{"formula": "bare (111)-oriented aluminum surface", "case": "ordered monolayer of the alcohol C8H18O (R-OH → RO* + ½ H2, R = octyl), 3.63 molecules/nm², 1 per cell", "xc": "rev-vdW-DF2", "number of gauche defects in the tails [per cell]": 0, "avg. no. of bonds to substrate [per molecule]": 2, "average distance from the adsorbate's O to the surface Al atoms it is bonded to [Å]": 1.94}
{"formula": "bare Nb(110)", "case": "ordered monolayer of the phosphonic acid C8H19O3P (R-PO(OH)2 → RPO3H* + ½ H2, R = octyl), 3.72 molecules per nm², 2 per cell", "xc": "rev-vdW-DF2", "number of gauche defects in the tails [per cell]": 0, "avg. no. of bonds to substrate [per molecule]": 3, "average distance from the adsorbate's O to the surface Nb atoms it is bonded to [Å]": 2.26}
{"formula": "bare (111)-oriented platinum surface", "case": "ordered monolayer of the alcohol C18H38O (R-OH → RO* + ½ H2, R = octadecyl), 4.28 molecules/nm², 2 per cell", "xc": "rev-vdW-DF2", "number of gauche defects in the tails [per cell]": 0, "avg. no. of bonds to substrate [per molecule]": 1, "average distance from the adsorbate's O to the surface Pt atoms it is bonded to [Å]": 1.99}